Compound, Space group, Case, Method, Remark, net spin moment [μB/atom], measured
rhombohedral Ru5Al2, R-3m, -, hybrid DFT (HSE06), -, 0.82, -
tetragonal MnIr8, I4/mmm, -, hybrid DFT (HSE06), -, 0.08, -
monoclinic V2CrW3Pt6, C2/m, -, DFT (r2SCAN), not the ground state, 0.28, -
L12 TiCo3, -, (001) in-plane biaxial strain of -0.75%, LDA (VWN), -, 0.00, -
cubic CrO2 (chromium dioxide), Pa-3, -, r²SCAN+rVV10, -, 0.67, CrO2 (P42/mnm): saturation moment per atom = 0.69 μB (0 K)
DyIrSi3, I4mm, -2% uniaxial strain along [100], DFT (PBEsol), -, 0.92, -
cubic TiIrCoAl, F-43m, -, DFT (LDA), doubtful: the smearing may have much effect on the result, 0.17, -
trigonal CoNiCu, P3m1, -, DFT (LDA), -, 0.69, -
trigonal ReSeTe, P3m1, in the CrSeTe lattice, r²SCAN+rVV10, -, 0.47, -
tetragonal Hf3VC2N2, P4mm, -, DFT (PBEsol), -, 0.05, -
tetragonal TiAg5, P4/mmm, in the ZrAg5 lattice, DFT (LDA), -, 0.00, -
rhombohedral FeAuF6, R-3, -, DFT (LDA), -, 0.38, -